{"formula": "the aqueous cleavage of the Si-O bond of SiF3-OHf(OH)3 (a cluster model of a silicate of Hf) by water (helped by H3PO4)", "case": "3 further explicit waters, etchant at 1 mol/L, associative path", "xc": "ωB97M-V/SMD//B3LYP-D4", "remark": "this method missed its lab check; in ωB97M-V/SMD it lies below a neighboring minimum, so is no barrier from that side; includes the metal's uptake of water; the metal may hold too few waters; forms with a further bridge, which can be much lower, were left out", "G_rel of the 2nd TS (H transfer, 25 °C, reference: reactants at infinite separation) [kJ mol⁻¹]": -41.2, "ΔG(TS4) vs. separated reactants (H transfer, 25 °C) [kJ mol⁻¹]": -36.0}
{"formula": "the aqueous cleavage of the Si-O bond of Si(OH)3-OB(OH)3⁻ (a cluster model of borosilicate glass) by F⁻ with NH4⁺", "case": "3 further explicit waters, etchant at 1 mol/L, its parts already together, associative path", "xc": "r2SCAN-D4/SMD//B3LYP-D4", "remark": "this method missed its lab check; in ωB97M-V/SMD it lies below a neighboring minimum, so is no barrier from that side", "G_rel of the 2nd TS (H transfer, 25 °C, reference: reactants at infinite separation) [kJ mol⁻¹]": 25.3}
{"formula": "Sn(OH)3-OIn(OH)2(H2O) cluster (model of an In-, Ga-, Zn- or Sn-based oxide such as IGZO or ITO) undergoing Sn-O bond cleavage by H3PO4 in aqueous solution", "case": "with 3 extra explicit water molecules and 1 M etchant, route where the new group first attaches to the metal", "xc": "ωB97M-V/C-PCM//B3LYP-D4", "remark": "this method missed its lab check; in ωB97M-V/SMD it lies below a neighboring minimum, so is no barrier from that side; includes the metal's uptake of water; the metal may hold too few waters; forms with a further bridge, which can be much lower, were left out", "G_rel of the 2nd TS (H transfer, 25 °C, reference: reactants at infinite separation) [kJ mol⁻¹]": -102.6}
{"formula": "the aqueous cleavage of the Si-O bond of SiF3-OAl(OH)2(H2O) (a cluster model of a silicate of Al) by HF2⁻", "case": "3 further explicit waters, etchant at 1 mol/L, associative path", "xc": "LC-ωPBE-D3(BJ)/SMD//B3LYP-D4", "remark": "this method missed its lab check; in ωB97M-V/SMD it lies below a neighboring minimum, so is no barrier from that side; includes the metal's uptake of water; the metal may hold too few waters; forms with a further bridge, which can be much lower, were left out", "ΔG‡ of TS2 (2 H transfers) measured from the separated reactants at 25 °C [kJ mol⁻¹]": -24.5}
{"formula": "aqueous cleavage of the Hf-N bond of Hf(NH2)3-NHHf(NH2)3 (a cluster model of a nitrogen-rich nitride of Hf) by HF2⁻", "case": "with 3 extra explicit water molecules and 1 M etchant, route where the new group first attaches to the metal", "xc": "PBE0-D3(BJ)/SMD//B3LYP-D4", "remark": "this method missed its lab check; includes the metal's uptake of water; the metal may hold too few waters; forms with a further bridge, which can be much lower, were left out", "G_rel of the 2nd TS (H transfer, 25 °C, reference: reactants at infinite separation) [kJ mol⁻¹]": -358.7, "Gibbs free energy of TS3 (Hf-F bond formation) relative to the separated reactants at 25 °C [kJ mol⁻¹]": -328.7}
{"formula": "aqueous SiH2F-GeH3 + F⁻ reaction (Si–Ge cleavage, SiGe cluster model)", "case": "1 M etchant, 3 more waters treated explicitly, associative channel", "xc": "PBE0-D3(BJ)/SMD//B3LYP-D4", "remark": "this method missed its lab check", "Gibbs free energy of TS2 (Si–Ge bond cleavage) relative to the separated reactants at 25 °C [kJ mol⁻¹]": 39.1, "Gibbs free energy of the second intermediate (bond cleaved, new group on the central atom) relative to the separated reactants at 25 °C [kJ mol⁻¹]": 40.7}
{"formula": "reaction of the SiCN model cluster Si(CH3)3-NHSiH3 with two molecules of HF in water that breaks the Si–N bond", "case": "associative mechanism, 3 additional explicit waters, preformed etchant complex at 1 mol/L", "xc": "ωB97M-V/SMD//B3LYP-D4", "remark": "this method missed its lab check; in ωB97M-V/SMD it lies below a neighboring minimum, so is no barrier from that side", "Gibbs free energy of TS2 (Si–N bond cleavage) relative to the separated reactants at 25 °C [kJ mol⁻¹]": 8.6}
{"formula": "cleavage of the Si–O bond of Si(CH3)(OH)2–OSi(OH)3, a molecular model of a low-κ organosilicate dielectric, by HF together with H3PO4 in water", "case": "associative mechanism, 3 additional explicit waters, preformed etchant complex at 1 mol/L", "xc": "LC-ωPBE-D3(BJ)/SMD//B3LYP-D4", "remark": "this method missed its lab check; in ωB97M-V/SMD it lies below a neighboring minimum, so is no barrier from that side", "Gibbs free energy ΔG at 25 °C of the second transition state, in which the Si–O bond breaks and H is transferred, referenced to infinitely separated reactants [kJ mol⁻¹]": 54.8}
{"formula": "aqueous cleavage of the Sn-O bond of Sn(OH)3-OIn(OH)2(H2O) (a cluster model of an oxide of In, Ga, Zn or Sn, such as IGZO or ITO) by HF with H3O⁺", "case": "pathway with the new ligand coordinating to the metal first, 3 additional explicit waters, preformed etchant complex at 1 mol/L", "xc": "PBE0-D3(BJ)/SMD//B3LYP-D4", "remark": "this method missed its lab check; in ωB97M-V/SMD it lies below a neighboring minimum, so is no barrier from that side; includes the metal's uptake of water; the metal may hold too few waters; forms with a further bridge, which can be much lower, were left out", "ΔG‡ of TS2 (2 H transfers) measured from the separated reactants at 25 °C [kJ mol⁻¹]": -115.5}
{"formula": "aqueous cleavage of the Si-Ge bond of Si(OH)-Ge at a corner of a ten-atom cage cut from silicon and capped with H, as on a (111) face, with Si elsewhere (a cluster model of SiGe) by HF2⁻", "case": "1 M etchant, 3 more waters treated explicitly, associative channel", "xc": "ωB97M-V/C-PCM//B3LYP-D4", "remark": "this method missed its lab check; no saddle was found, so a constrained structure stands in for it", "Gibbs free energy of TS2 (Si–Ge bond cleavage) relative to the separated reactants at 25 °C [kJ mol⁻¹]": 50.8}
{"formula": "SiF3–NHSi(CH3)3 + H2O (aqueous Si–N cleavage, SiCN cluster model)", "case": "in neat water with 3 additional explicit waters, associative route", "xc": "r2SCAN-D4/SMD//B3LYP-D4", "remark": "this method missed its lab check; in ωB97M-V/SMD it lies below a neighboring minimum, so is no barrier from that side", "G_rel of the 2nd TS (H transfer, 25 °C, reference: reactants at infinite separation) [kJ mol⁻¹]": 14.0, "ΔG‡ for H transfer via TS3 measured from the separated reactants at 25 °C [kJ mol⁻¹]": 7.2}
{"formula": "cleavage of the Si–Ge bond by HF in water for the SiH2(GeH3)-GeH3 cluster model of SiGe", "case": "1 M etchant, 6 more waters treated explicitly, associative channel", "xc": "PBE0-D3(BJ)/SMD//B3LYP-D4", "remark": "this method missed its lab check; no saddle was found, so a constrained structure stands in for it", "Gibbs free energy of TS2 (Si–Ge bond cleavage) relative to the separated reactants at 25 °C [kJ mol⁻¹]": 98.3}